Formula, System, Method, Remark, Result
"amorphous WO3 with 4.1 OH per nm² (a model of tungsten's native oxide), carrying the product of O-H* + Ru(acac)3 → O-Ru(acac)2* + Hacac", "reaction Ru(acac)2* + H2 → RuH(acac)* + Hacac, in-plane cell area 1.46 nm², pressure of the gas 10 Pa", transition-state theory on rev-vdW-DF2//r2SCAN+rVV10, "not checked against measurements; an approximate top, which may be no true saddle; an unconfirmed saddle; one patch of a glass that a learned potential made; the precursor's own reaction is doubtful; with estimated vibrations", "log10 of the net rate per site in s⁻¹, ignoring competing reactions (150 °C) -14.3; log10 of the net rate per site in s⁻¹, ignoring competing reactions (250 °C) -11.0; log10 of the net rate per site in s⁻¹, ignoring competing reactions (350 °C) -8.7; log10 of the net rate per site in s⁻¹, ignoring competing reactions (450 °C) -7.0"
"amorphous HfO2 carrying chemisorbed O-Ru(EtCp)* (from Ru(EtCp)(dmpd) + O-H*, Hdmpd eliminated), 6.7 OH per nm²", "H2 adsorbed, in-plane cell area 1.19 nm², pressure of the gas 10 Pa", transition-state theory on HSE06-D3(BJ)//r2SCAN+rVV10, not checked against measurements; one patch of a glass that a learned potential made; the reference surface relaxed to a lower form, "log10 of the equilibrium fractional coverage by the intact molecule, ignoring reactions (250 °C) -8.8"
bare Mo(110), "reaction MoO2Cl2 → MoOCl2* + O* at a full inhibitor layer of octylphosphonic acid (bound by OctPO3H2 → PC8H18O3* + ½ H2; 5.9 per nm²), 1.54 nm² cell, gas at 10 Pa", transition-state theory on rev-vdW-DF2//r2SCAN+rVV10, "not checked against measurements; a structure isn't fully relaxed; from a constrained structure, not a true saddle; the final products' energy is unknown; the inhibitors move aside, over an unknown barrier; with estimated vibrations", "log10 of the net rate per site in s⁻¹, ignoring competing reactions (250 °C) -38.7; log10 of the net rate per site in s⁻¹, ignoring competing reactions (400 °C) -30.4; log10 of the net rate per site in s⁻¹, ignoring competing reactions (550 °C) -25.0"
bare W(110), "reaction C3H7O* → C3H6O + H* at a full inhibitor layer of isopropanol (bound by iPrOH → C3H7O* + ½ H2; 4.0 per nm²), 1.48 nm² cell", transition-state theory on r2SCAN+rVV10, this method missed its lab check on layers' densities and losses; the loss may only thin the layer; with estimated vibrations, "log10 of the net rate per site in s⁻¹, ignoring competing reactions (150 °C) -1.2; log10 of the net rate per site in s⁻¹, ignoring competing reactions (250 °C) 2.3; log10 of the net rate per site in s⁻¹, ignoring competing reactions (350 °C) 4.5; log10 of the net rate per site in s⁻¹, ignoring competing reactions (450 °C) 6.2"
"amorphous Ta2O5 carrying chemisorbed O-Ru(EtCp)* (from Ru(EtCp)(dmpd) + O-H*, Hdmpd eliminated), 4.7 OH per nm²", "H2 adsorbed, simulation cell cross-section 1.27 nm²", transition-state theory on ωB97M-V//r2SCAN+rVV10, not checked against measurements; a bond of the adsorbed molecule is much longer than in the gas; one patch of a glass that a learned potential made; the precursor's own reaction is doubtful; the slab has a lower form, Arrhenius activation energy of molecular desorption (250 °C) 0.47 eV; log10 of the rate constant of molecular desorption in s⁻¹ (150 °C) 9.9; log10 of the rate constant of molecular desorption in s⁻¹ (250 °C) 10.9; log10 of the rate constant of molecular desorption in s⁻¹ (350 °C) 11.7; log10 of the rate constant of molecular desorption in s⁻¹ (450 °C) 12.2
"clean NiSi(010) (Pnma setting, b the shortest axis)", "reaction C4H9S* → C4H8 + SH* at a full inhibitor layer of butanethiol (bound by BuSH → C4H9S* + H*; 4.4 per nm²), simulation cell cross-section 1.13 nm²", RPBE//r2SCAN+rVV10, r2SCAN+rVV10 missed its lab check on layers' densities and losses; the slab has a lower form, activation barrier 1.87 eV; reaction energy (to the adsorbed products) 1.43 eV; reaction energy (to the separated products) 0.50 eV; desorption energy of the gaseous product -0.93 eV
"clean c-TaN(100), distorted", "reaction Hf(OiPr)4 → C12H27HfO4* + H* (by C-H scission, with the H going to the surface's N; Hf(OiPr)4 = tetraisopropoxohafnium), simulation cell cross-section 1.54 nm²", RPBE//r2SCAN+rVV10, not checked against measurements; a structure isn't fully relaxed; its electronic state is in doubt; the ideal slab's distortion is peculiar to this cell, reaction energy (from the separated reactants to the adsorbed products) 0.49 eV
"TiN(111), with a full layer of O in the places of the next N, and H on one O in three, carrying the product of Ru(chd)(CO)3 → Ru(chd)(CO)2* + CO", "reaction Ru(chd)(CO)2* + H2 → Ru(chd)(CO)2(H2) (which leaves the surface), in-plane cell area 0.93 nm², pressure of the gas 10 Pa", transition-state theory on r2SCAN+rVV10, not checked against measurements, "log10 of the net rate per site in s⁻¹, ignoring competing reactions (150 °C) -2.4; log10 of the net rate per site in s⁻¹, ignoring competing reactions (250 °C) -1.2; log10 of the net rate per site in s⁻¹, ignoring competing reactions (350 °C) -0.4; log10 of the net rate per site in s⁻¹, ignoring competing reactions (450 °C) 0.2"